crystal	symmetry	theory	volume [Å³ per atom]
tetragonal Ba$_3$SrCa$_2$Tc$_2$O$_{12}$	P$\bar{4}$	SevenNet-0 (machine-learned potential)	15.0
monoclinic Zr$_2$TaMoC$_4$	P2/m	r²SCAN	11.8
rhombohedral KInSbH	R3m	GGA-PBEsol	28.4
orthorhombic BaAgO$_2$	Cmmm	HSE	16.7
cubic HfRhCoGa	F$\bar{4}$3m	MACE-MPA-0 (machine-learned potential)	14.6
monoclinic YSc$_3$CNS$_2$	C2/m	HISS	15.5
tetragonal Cd$_2$SiGeP$_4$	I$\bar{4}$	r²SCAN	21.8
triclinic ZnCdN$_{12}$	P1	HSE	16.0